Ta(CH3)2 adsorbed on N-terminated ε-TaN(10-11) was studied in rev-vdW-DF2, where its minimum adsorbate–surface Ta–N distance equals 1.97 Å, its shortest bond between an Ta atom of the adsorbate and an Ta atom of the surface equals 2.81 Å, its minimum adsorbate–surface C–Ta distance equals 2.35 Å, its minimum adsorbate–surface H–Ta distance equals 2.20 Å, its longest Ta-C bond length in the adsorbate equals 2.31 Å and its longest C-H bond length in the adsorbate equals 1.13 Å.